Simulation summary

Bi₂S₃, sheet by HSE06@PBE → computed energy gap 1.70 eV